Sc4GeO8 (100) surface [C2/m], 5.0 Å slab by vdW-DF3-opt2 (remark: doubtful: it includes the strain energy of another functional's geometry) -> E_surf 1.2 J/m^2
Fr2CuF6 [Fm-3m] by rVV10+U (remark: doubtful: the cells may differ in a second way, such as a distortion that only some of them made, so their differences needn't come from the stated change) -> electronic DOS in a window of about ±0.4 eV centered on the Fermi energy 0.854 states/eV per atom
Sc2Co3Al [P63/mmc] by HSE06 -> calculated VBM–CBM gap 0.0 eV
BeZn2Se2Te [P3m1] by r²SCAN -> cell parameter a 4.006 Å, lattice constant c 9.789 Å
InAl3B2As6 [P1], Si substituting for B (site 1 of 2), 1 in 4 by HSEsol (remark: doubtful) -> M_tot per cell 0.000 μB, largest local spin magnetic moment μ_spin 0.000 μB
In4N2PSb [Amm2] by r2SCAN-L -> electronic DOS in a window of about ±0.4 eV centered on the Fermi energy 0.174 states/eV per atom
SbTeCl [P3m1], 2D sheet, thickness of 2 layers by rVV10 -> cleaving energy 0.5 J/m^2
FeAuSb4 [P2/m], (110) surface, 6.3 Å film by r²SCAN -> calculated VBM–CBM gap 0.0 eV
Zr2PdAl [P4/mmm] by MACE-MPA-0 (machine-learned potential) -> lowest ω_opt(Γ) (< 0 if imaginary) 88.55 cm⁻¹
fergusonite lutetium niobate [C2/c], dysprosium atom occupying a lutetium lattice site (Dy_Lu), with 25% dysprosium by r²SCAN -> calculated highest occupied to lowest unoccupied eigenvalue gap 1.417 eV
NaSrAs (110) surface [F-43m], 7.6 Å slab by HSE06 -> calculated VBM–CBM gap 1.2 eV
Y2SnTe4 (001) surface [C2/m], 20.3 Å slab by HSE12s+SOC -> calculated VBM–CBM gap 0.9 eV
distorted perovskite strontium hafnium sulfide, potassium atom occupying a strontium lattice site (K_Sr), site fraction 1/8 by LDA (remark: doubtful: it includes the strain energy of another functional's geometry) -> energy of substitution 3.3 eV
Ti4Fe2Ir4Pd2Zn3Ga [Fmm2] by r²SCAN -> crystallographic density D_x 11.71 g/cm³, average nearest-neighbor distance 2.585 Å, cell parameter a 8.422 Å, b 8.437 Å, lattice constant c 12.38 Å, average distance from Zn to its 14 nearest neighbors 2.789 Å
ScPtSn, (110)-oriented slab, ≈9 Å thick, Pt → Au substitution at the outermost Pt sites by PBEsol -> average nearest-neighbor distance 2.695 Å, thickness d from the bottommost to the topmost atom 7.028 Å, nearest-neighbour separation between a substitutional atom and the host film 2.710 Å
Co4CuAl5 [P4/mmm] by r²SCAN -> volume per atom 12 A^3/atom